Calculated properties

We ran ωB97M-V//ωB97X-D3(BJ) on gaseous SiCl2(OEt) (name: dichloro(ethoxo)silicon) and found that its change in cation energy upon geometry optimization from the neutral structure is -1.37 eV and its negative-ion energy change on relaxing from the neutral's geometry is -1.23 eV.
We ran ωB97M-V//ωB97X-D3(BJ) on gaseous In(OH)2 (name: dihydroxoindium) and found that its change in cation energy upon geometry optimization from the neutral structure is -0.95 eV and its negative-ion energy change on relaxing from the neutral's geometry is -0.47 eV.